Calculated properties

LaF3(0001), ligand transfer F* + Hhfac → hfac* + HF, which hands hfac to a top La atom (originally bonded to 9 F), 1.33 nm² cell | r2SCAN+rVV10 | bond length of the newly formed O–La bond in the product state 2.48 Å